r2SCAN gives the (111) surface of Zr4Ge3Si in Pmm2 a r2SCAN-calculated energy of nondissociative adsorption of N2 of -0.57 eV.

r2SCAN predicts that the (211) facet of thorium technetium germanide ThTc4Ge2 in Pnnm has a r2SCAN-calculated energy of nondissociative adsorption of N2 of -1.34 eV.

r2SCAN gives the (001) facet of intermetallic Sr5In3 in I4/mcm a r2SCAN-calculated energy of nondissociative adsorption of N2 of -1.92 eV.

r2SCAN predicts that the (0001) surface of Li24NiZn7P4 in P3m1 has a r2SCAN-calculated energy of nondissociative adsorption of N2 of -1.48 eV.

r2SCAN gives the (0001) surface of Li24CuZn7P4 in P3m1 a r2SCAN-calculated energy of nondissociative adsorption of N2 of -1.37 eV.

r2SCAN predicts that the (101) facet of intermetallic CaRuAl in Imma has a r2SCAN-calculated energy of nondissociative adsorption of N2 of -1.07 eV.

r2SCAN predicts that the (010) facet of intermetallic BaCaZn in Cmcm has a r2SCAN-calculated energy of nondissociative adsorption of N2 of -1.73 eV.

r2SCAN predicts that the (210) facet of titanium tantalum silicide TiTaSi2 in P21/m has a r2SCAN-calculated energy of nondissociative adsorption of N2 of -0.67 eV.

r2SCAN predicts that the (130) facet of magnesium titanium oxide MgTi2O4 in Cmcm has a r2SCAN-calculated energy of nondissociative adsorption of N2 of -0.91 eV.

r2SCAN gives the (103) facet of intermetallic YScGa4 in Imm2 a r2SCAN-calculated energy of nondissociative adsorption of N2 of -0.61 eV.

r2SCAN gives the (001) surface of ScTiCo2Si2 in P21/m a r2SCAN-calculated energy of nondissociative adsorption of N2 of -1.27 eV.

r2SCAN gives the (11-1) facet of intermetallic Sm2Ru2Sn in C2/c a r2SCAN-calculated energy of nondissociative adsorption of N2 of -1.77 eV.

r2SCAN gives the (010) facet of yttrium silicide Y2Si3 in Cmcm a r2SCAN-calculated energy of nondissociative adsorption of N2 of -0.73 eV.

r2SCAN predicts that the (001) facet of Ti5AlGeSi8 in Amm2 has a r2SCAN-calculated energy of nondissociative adsorption of N2 of -0.45 eV.

r2SCAN predicts that the (120) facet of hafnium molybdenum cobalt silicide HfMoCo2Si2 in Pmn21 has a r2SCAN-calculated energy of nondissociative adsorption of N2 of -1.09 eV.

r2SCAN gives the (001) facet of intermetallic ScTiGa4 in I-4m2 a r2SCAN-calculated energy of nondissociative adsorption of N2 of -0.60 eV.

r2SCAN gives the (010) facet of intermetallic Nd2Ni2In in Cmmm a r2SCAN-calculated energy of nondissociative adsorption of N2 of -1.31 eV.

r2SCAN gives the (11-20) surface of ScRu3Al2 in P-3m1 a r2SCAN-calculated energy of nondissociative adsorption of N2 of -1.82 eV.

r2SCAN predicts that the (0001) surface of Li24MgZn7P4 in P3m1 has a r2SCAN-calculated energy of nondissociative adsorption of N2 of -0.80 eV.

r2SCAN predicts that the (001) facet of lutetium thorium silicide LuThSi2 in C2/c has a r2SCAN-calculated energy of nondissociative adsorption of N2 of -1.11 eV.

r2SCAN gives the (010) surface of Nd4Ni4In in Immm a r2SCAN-calculated energy of nondissociative adsorption of N2 of -1.37 eV.

r2SCAN gives the (210) facet of tantalum molybdenum boride TaMoB2 in P21/m a r2SCAN-calculated energy of nondissociative adsorption of N2 of -0.77 eV.

r2SCAN gives the (321) facet of intermetallic TiAl12 in I4/m a r2SCAN-calculated energy of nondissociative adsorption of N2 of -0.65 eV.

r2SCAN gives the (001) facet of ScMn31Si8B12 in Pm a r2SCAN-calculated energy of nondissociative adsorption of N2 of -1.82 eV.

r2SCAN predicts that the (201) facet of yttrium tantalum nitride Y3TaN4 in Cmmm has a r2SCAN-calculated energy of nondissociative adsorption of N2 of -0.46 eV.

r2SCAN predicts that the (001) surface of Y12RuGe8Si3 in Amm2 has a r2SCAN-calculated energy of nondissociative adsorption of N2 of -2.13 eV.

r2SCAN gives the (110) facet of zirconium rhenium germanide ZrRe4Ge2 in P42/mnm a r2SCAN-calculated energy of nondissociative adsorption of N2 of -1.01 eV.

r2SCAN gives the (101) facet of intermetallic LaCuZn in Pnma a r2SCAN-calculated energy of nondissociative adsorption of N2 of -0.99 eV.

r2SCAN predicts that the (11-20) facet of intermetallic Ti2Ru5OsAl4 in P-3m1 has a r2SCAN-calculated energy of nondissociative adsorption of N2 of -1.59 eV.

r2SCAN predicts that the (0001) facet of intermetallic VAl12 in P63/m has a r2SCAN-calculated energy of nondissociative adsorption of N2 of -0.64 eV.

r2SCAN predicts that the (100) facet of zirconium ruthenium carbide ZrRu3C in Pm-3m has a r2SCAN-calculated energy of nondissociative adsorption of N2 of -2.13 eV.

r2SCAN gives the (100) facet of yttrium rhodium bismuth antimonide Y32RhBi15Sb16 in Pm-3m a r2SCAN-calculated energy of nondissociative adsorption of N2 of -1.52 eV.